Calculated properties

compound  space group  system  theory  Ag–N nearest-neighbour bond length for charge -2 [Å]  Ag displacement from the ideal lattice site, charge state -2 [Å]  Ag–N nearest-neighbour bond length for charge -3 [Å]  Ag displacement from the ideal lattice site, charge state -3 [Å]
Si2CN4  Aea2  Ag on C's site  DD-RSH-CAM  2.02  0.81  2.06  0.82